Calculated properties

Crystal & Space group & Case & Functional & Remark & Result & experimental value \\
\hline
wurtzite cadmium(II) sulfide & P6$_{3}$mc & - & r2SCAN+rVV10 & - & highest Γ phonon frequency (with NAC) 300 cm-1 & zone-centre LO phonon 305 cm⁻¹ (bulk value, Raman) \\
wurtzite ZnO & P63mc & - & r2SCANh & - & highest Γ phonon frequency (with NAC) 588 cm-1 & zone-centre LO phonon 590 cm⁻¹ (wurtzite) \\
InTe & Fm-3m & - & vdW-DF-cx & the same as without the splitting, since it is a metal in vdW-DF-cx & highest Γ phonon frequency (with NAC) 91.5 cm-1 & - \\
Aurivillius-phase strontium bismuth niobium oxide & Cmc2$_{1}$ & - & RPBE & - & highest Γ phonon frequency (with NAC) 827 cm-1 & - \\
Li3NiCoMnO6 & C2 & - & GGA-PBEsol & - & highest Γ phonon frequency (with NAC) 622 cm-1 & - \\
tetragonal barium tungsten oxide & - & - & r2SCAN+rVV10 & - & highest Γ phonon frequency (with NAC) 940 cm-1 & - \\
alpha′-digallium trisulfide & Cc & - & r2SCANh & - & highest Γ phonon frequency (with NAC) 441 cm-1 & Ga2S3 (γ, F-43m): zone-centre LO phonon 10.8 THz (298 K, infrared reflectivity) \\
rock-salt lithium chloride & - & - & HSE06+D3 & - & highest Γ phonon frequency (with NAC) 423 cm-1; zone-center LO phonon frequency 423 cm-1 & zone-centre LO phonon 398 cm⁻¹ (NaCl type, infrared reflectivity oscillator fit) \\
LiYF4 & I41/a & - & HSE06+D3 & - & highest Γ phonon frequency (with NAC) 598 cm-1 & - \\
rock-salt NbC & Fm-3m & - & optB88-vdW & the same as without the splitting, since it is a metal in optB88-vdW & highest Γ phonon frequency (with NAC) 513 cm-1 & - \\
rutile-type ruthenium oxide & - & - & RPBE & the same as without the splitting, since it is a metal in RPBE & highest Γ phonon frequency (with NAC) 654 cm-1 & - \\
stannite copper cobalt tin sulphide & - & - & r2SCAN+D4 & with PBEsol+U's ε∞ & highest Γ phonon frequency (with NAC) 351 cm-1 & - \\
rock-salt sodium bromide & - & - & B3LYP & - & highest Γ phonon frequency (with NAC) 195 cm-1; zone-center LO phonon frequency 195 cm-1 & zone-centre LO phonon 209 cm⁻¹ (infrared reflectivity oscillator fit) \\
rock-salt thulium(II) telluride & - & valence configuration includes 4f & revPBE & the same as without the splitting, since it is a metal in revPBE & highest Γ phonon frequency (with NAC) 111 cm-1 & zone-centre LO phonon 146 cm⁻¹ (IR reflectivity) \\
zinc-blende AlP & F-43m & - & PBE+D3 & - & highest Γ phonon frequency (with NAC) 497 cm-1; zone-center LO phonon frequency 497 cm-1 & zone-centre LO phonon 62.1 meV (zincblende) \\
chalcostibite CuSbS2 & Pnma & - & r2SCAN+D3 & - & highest Γ phonon frequency (with NAC) 351 cm-1 & - \\
rubidium chlorate & R3m & - & revPBE & it relaxed far from the starting structure & highest Γ phonon frequency (with NAC) 962 cm-1 & - \\
cadmium dichloride & R$\bar{3}$m & - & r2SCAN+rVV10 & - & highest Γ phonon frequency (with NAC) 238 cm-1 & - \\
Ru2 Si2 U1 & I4/mmm, tetragonal & - & HSE06 hybrid DFT & the same as without the splitting, since it is a metal in HSE06 & highest Γ phonon frequency (with NAC) 418 cm-1 & - \\
zinc-blende carborundum & - & - & revPBE+D3 & - & highest Γ phonon frequency (with NAC) 980 cm-1; zone-center LO phonon frequency 980 cm-1 & zone-centre LO phonon 972 cm⁻¹ (3C, bulk value) \\
Nb2AlC MAX phase & P63/mmc & - & HSE06+D3 & the same as without the splitting, since it is a metal in HSE06+D3 & highest Γ phonon frequency (with NAC) 686 cm-1 & - \\
zinc-blende CdTe & F-43m & - & r2SCAN0 & - & highest Γ phonon frequency (with NAC) 168 cm-1; zone-center LO phonon frequency 168 cm-1 & zone-centre LO phonon 21.3 meV (from phonon replica spacing of Y band, photoluminescence) \\
Ta$_{2}$AlC MAX phase & - & - & SCAN & the same as without the splitting, since it is a metal in SCAN & highest Γ phonon frequency (with NAC) 672 cm-1 & - \\
Ruddlesden-Popper distrontium titanate & I4/mmm & - & B3LYP & - & highest Γ phonon frequency (with NAC) 704 cm-1 & - \\